Computed values

At the r²SCAN level, bcc W symmetric tilt Σ9 (114)/[1-10] GB with S solute (solute concentration at the boundary of 1 atom/0.85 nm²) (remark: only its sign was checked against measurements) shows a change in Griffith work of interfacial separation per solute atom (Rice-Wang, negative if embrittling), solute at the energetically preferred site on either fracture surface of -2.61 eV and a W_sep(segregated) − W_sep(clean), solute at the lowest-energy site on either fracture surface of -0.49 J/m2. According to r²SCAN, the Bi_Si-Bi_Si associate in diamond cubic elemental silicon (Fd-3m, no. 227) (overall spin moment 1 μB when the defect charge is +1, 0 μB when it is 0) (remark: one charge is never the lowest (negative U); it has rearranged away from the named sites; the pair isn't bound at some charges) has a mass-weighted lattice relaxation ΔQ between the +1 and 0 charge states of 13.40 amu^½ Å and a maximum displacement of any atom between the q = +1 and q = 0 geometries of 0.75 Å. According to G0W0@ωB97X-D3(BJ)//ωB97X-D3(BJ), gaseous TiCpH2 (name: (cyclopentadienyl)dihydridotitanium) (remark: not checked against measurements) has a binding energy of the occupied level numbered 7 from the HOMO, degenerate sets counted once of 10.3 eV, a binding energy of the occupied level numbered 8 from the HOMO, degenerate sets counted once of 13.7 eV, a binding energy of the occupied level numbered 9 from the HOMO, degenerate sets counted once of 13.9 eV, a binding energy of the occupied level numbered 10 from the HOMO, degenerate sets counted once of 14.3 eV, a binding energy of the occupied level numbered 11 from the HOMO, degenerate sets counted once of 18.0 eV and a binding energy of the occupied level numbered 12 from the HOMO, degenerate sets counted once of 18.5 eV. According to rev-vdW-DF2 on r2SCAN+rVV10 geometries, one triplet O2 molecule in Ga2O3 in the amorphous state (single-cell bottleneck, center-to-nearest-atom distance 1.44 Å in the pristine glass, closest approach 2.16 Å between O and Ga) (remark: not checked against measurements; a learned potential made the glass; bonds of the glass change; the search can miss sites where the gas takes an electron or reacts; the gas only turns or shifts at the saddle; the gas is partly an ion, which semilocal DFT favours; some of the gas's spin passes to the glass; the barrier is only a lower bound for its path; a lower path may be missing) has an overall permeation barrier along the optimal minimum-energy path (MEP) through the glass, referenced to the isolated gas species of 3.52 eV and an Ea for diffusion (highest transition state on the easiest route through the glass vs. the most stable site) of 3.38 eV. At the r2SCAN+rVV10 level, the ligand transfer F* + TiCl4 → Cl* + TiFCl3, which hands Cl to a top Ga atom (originally bonded to 6 F) on GaF3(01-12) at its sixfold site (2.01 nm² cell) (remark: this method missed its lab check on barriers; a higher saddle may lie on the way; the saddle covers only part of the step; the saddle may be that of another motion) shows an Ea from the adsorbed state of 0.92 eV, an ETS − E_separated reactants of -0.76 eV and a transition-state energy relative to the adsorbed products of 0.15 eV. At the r2SCAN+rVV10 level, Nb6/Cu(100) (most stable three-dimensional or standing geometry) shows a minimum Nb-Nb interatomic distance in the cluster of 2.27 Å, a closest contact with a surface Cu atom of 2.49 Å, a cluster charge by Bader (QTAIM) partitioning of 1.89 e, a net spin magnetization of the cluster by Hirshfeld partitioning of 0.1 μ_B and a cluster/support interaction energy with the isolated cluster kept at its adsorbed geometry (positive for attraction) of 13.06 eV. At the G0W0@ωB97X-D3(BJ)//ωB97X-D3(BJ) level, gaseous PH2Ph (name: phenylphosphine) (remark: not checked against measurements) shows a binding energy of the occupied level numbered 13 from the HOMO, degenerate sets counted once of 20.7 eV, a binding energy of the occupied level numbered 14 from the HOMO, degenerate sets counted once of 23.7 eV and a binding energy of the occupied level numbered 15 from the HOMO, degenerate sets counted once of 26.5 eV. At the r²SCAN level, V_Ga near the interface of SiO2 on polar Al0.25Ga0.75N surfaces (3.2 Å into the Al0.25Ga0.75N from interface 1, the metal face, (0001), of Al0.25Ga0.75N against SiO2, at a site bonded to 4 N, Fermi level at the VBM of Al0.25Ga0.75N, against α-Ga) (remark: one site in one model; a broken-symmetry spin state; not checked against measurements) shows an E_f (q = +1) of 7.03 eV. At the level of a collision-limit estimate on CCSD(T)//PBE0-D3(BJ), the gas-phase reaction Rh(Me-amd)(CO)2 → Rh(CO)2 + Me-amd (Me-amd: N,N'-dimethylacetamidinato) (remark: not checked against measurements; the program warned about an electronic state) shows a log10 of the upper limit to the high-pressure-limit rate constant (s⁻¹) at 200 °C of -23.2, a log10 of the upper limit to the high-pressure-limit rate constant (s⁻¹) at 300 °C of -15.5 and a log10 of the upper limit to the high-pressure-limit rate constant (s⁻¹) at 400 °C of -10.1. According to LAK on r2SCAN geometries, a Zn atom (bonded to 4 O; 2.69 Å from the defect) at an O vacancy with one H 2.5 Å away (charge -1; as H on metal; the missing O was bonded to 1 In and 3 Zn; the metals nearest to the vacant site are In at 1.6 Å, Zn at 1.8 Å, Zn at 1.8 Å, Zn at 2.1 Å and In at 3.4 Å) in amorphous In-Zn oxide (In:Zn = 1:2) (remark: such values missed their lab check; a learned potential made the glass; it may ionize in a larger cell; metals trap two of the electrons, and in HSE06 such forms are almost never as stable as charge +1) has a ⁶⁷Zn NMR quadrupolar coupling parameter C_Q of -13.6 MHz. According to HISS, a N_O center in bixbyite yttrium(III) oxide (overall spin moment 1 μB when the defect charge is 0, 0 μB when it is -1) (remark: the host also self-traps holes; such values missed their lab check) has an emission FWHM at 0 K for hole capture in charge state -1 of 0.55 eV. According to HSE06, Te on O's site in alpha-Al2O3 (R-3c) (in its lowest form at each charge) (remark: not checked against measurements) has a P_min (q = 0), lowest principal value of the elastic dipole tensor Pij (P > 0 for expansion) of 32.9 eV, a second-largest principal component of the elastic dipole tensor for charge state 0 (positive if the defect expands the lattice) of 46.4 eV and an elastic dipole tensor, max. principal value (q = 0, > 0 for expansion) of 56.7 eV. According to RPBE//r2SCAN+rVV10, the reaction 1/2 H2(g) → H(surface) on initially clean GaAs(110) after adsorption of 13.3 H atoms per nm² (surface unit cell of 1.35 nm²) (remark: r2SCAN+rVV10 missed its lab check on metals; a rebuilt layer, which a real surface needn't reach) has a mean energy change of the reaction on going from zero to this coverage of 0.14 eV and an average reaction energy from 11.8 per nm² to this coverage of 0.35 eV. At the harmonic transition-state theory on r2SCAN+rVV10//rev-vdW-DF2 level, the reaction Ir(CH2CHCHCH2)(Cp)* + O* → Ir(CH2CHCCH2)(Cp)* + OH* on Ir(111) precovered with 7.4 O per nm² (1.61 nm² surface supercell) (remark: the same calculation in rev-vdW-DF2 missed its lab check on clean surfaces' barriers; the barrier may be too high, as the path starts above the reactants' lowest state; a lower path, on which other bonds change too, may exist; may be too fast, as any rise to the separated fragments isn't counted) shows a log10 of the forward rate constant in s⁻¹ at 200 °C, per site at unit coverages of -2.3, a log10 of the forward rate constant in s⁻¹ at 300 °C, per site at unit coverages of 0.5 and a log10 of the forward rate constant in s⁻¹ at 400 °C, per site at unit coverages of 2.6. At the BEEF-vdW + harmonic transition-state theory on rescaled rev-vdW-DF2 geometries and vibrations level, outward diffusion of O at the Pd(111) surface (the most weakly bound atom of an adsorbed layer of 5.0 O atoms/nm² (3 per cell), with the others left on the surface, from its most stable site 2.15 to 4.3 Å deep to that up to 2.15 Å deep) (remark: not checked against measurements) shows a log10 of the rate coefficient in 1/s at 200 °C of 3.9, a log10 of the rate coefficient in 1/s at 300 °C of 5.5 and a log10 of the rate coefficient in 1/s at 400 °C of 6.6. At the r²SCAN level, the bound N–vacancy pair, with the vacancy on the Co site, in cubic cobalt monosilicide (CoSi) (P2_13, no. 198) (N with 3 Si and 1 Co neighbors) (remark: rough, from a coarse k-mesh) shows a relaxation volume of 2.8 Å³.